[PET-MAD-S 1.6 (machine-learned potential)] Y10CdAg (I4/mmm): mean atomic volume = 31 Å³/atom
[TASK] ZrMoO5 (C2/c), N at the O position (N_O) (site 2 of 3), 10% N: calculated max. energy gap near E_F = 2.020 eV, calculated energy gap between occupied and unoccupied states = 1.106 eV
[DFT-r2SCAN] GeSiCSn (Pmm2), (100) surface plane, 5.4 Å film: near-Fermi-level density of states (DOS, window half-width ≈ 0.2 eV) = 0.448 states/eV per atom
[DFT-r2SCAN] RuPd3Ge4 (Pm): mean atomic volume = 16 Å³/atom
[revPBE0] Pb2CdSnS4 (Pmm2), neutral S vacancy (site 2 of 4), 32-atom cell: calculated max. energy gap near E_F = 0.892 eV, calculated energy gap between occupied and unoccupied states = 0.892 eV
[AM05] SrPd2Ge2 (I4/mmm): near-Fermi-level density of states (DOS, window half-width ≈ 0.4 eV) = 0.540 states/eV per atom
[PET-OMat-S+D3(BJ) (machine-learned potential)] HfZr2S3Se3 (Cm): formation energy = -1.5 eV/atom
[DFT-r2SCAN] V5Al3 (I4/mmm), (100) surface, 7.3 Å film: average nearest-neighbour interatomic distance = 2.546 Å, geometric slab thickness excluding atomic radii = 5.781 Å, closest atom–atom distance = 2.461 Å
[DFT-r2SCAN] Pd3Te4 (R-3m): mean atomic volume = 24 Å³/atom
[HISS] Au4InBi (Cmcm), Pb substituting for In, 12.5% Pb (remark: doubtful): near-Fermi-level density of states (DOS, window half-width ≈ 0.4 eV) = 0.271 states/eV per atom
[DFT-HSE06] AgBrCl, neutral Cl monovacancy (V_Cl) in a sheet, 36-atom cell (remark: doubtful: the run may have ended in a false, metastable or unconverged electronic or spin state): electron work function = 6.9 eV
[r2SCAN+SOC] ScHfSb (P4/nmm), Sn at the Sb position (Sn_Sb), 1 in 8: near-Fermi-level density of states (DOS, window half-width ≈ 0.4 eV) = 0.728 states/eV per atom
[optB88-vdW] Rh4NiPdZn6 (I4/mmm): calculated band gap E_g = 0.0 eV
[DFT-HSE06] WPt3Ni (C2/c), (010) surface, 13.7 Å film: near-Fermi-level density of states (DOS, window half-width ≈ 0.2 eV) = 0.579 states/eV per atom
[DFT-r2SCAN] Ba2SrAu6 (P6/mmm), (10-10) surface, 7.1 Å film: near-Fermi-level density of states (DOS, window half-width ≈ 0.2 eV) = 0.273 states/eV per atom
[DFT-PBEsol] CoNiCu3Al5 (P4mm), Ga substituting for Al (site 5 of 5), 1 in 20: substitutional energy = 0.5 eV
[DFT-HSE06] Hf8C4N (R-3m), O at the C position (O_C) (site 1 of 2), 1 in 8: near-Fermi-level density of states (DOS, window half-width ≈ 0.4 eV) = 0.292 states/eV per atom
[DFT-PBEsol] Mg2Cd3Se4Te (Cm): mean atomic volume = 29 Å³/atom
[DFT-PBEsol] PdNi6 (R-3m), Co at the Ni position (Co_Ni) (site 2 of 3), 4.17% Co: near-Fermi-level density of states (DOS, window half-width ≈ 0.4 eV) = 1.457 states/eV per atom, DOS spin polarization near E_F = -66.85 %, M_tot per cell = 17.94 μ_B, largest on-site spin moment = 1.838 μ_B
[v2-sregTM] LaAu3Ge (Cm), (010) surface plane, 13.0 Å film: electron work function = 4.1 eV
[r2SCAN+D3(BJ)-ATM] BeTi (Pm-3m), neutral Be monovacancy (V_Be), 64-atom cell, Be-rich: E_form = 1.9 eV
[DFT (LDA)] Mg2Sc2Zr (I4/mmm): near-Fermi-level density of states (DOS, window half-width ≈ 0.2 eV) = 0.990 states/eV per atom
[DFT-PBEsol] CsHg2GaSe4 (I222), (010) surface, 12.4 Å film: conduction band minimum below the vacuum level = 4.0 eV
[DFT-PBEsol] AlBNP (P3m1), (11-20) surface plane, 7.9 Å film: conduction band minimum below the vacuum level = 3.5 eV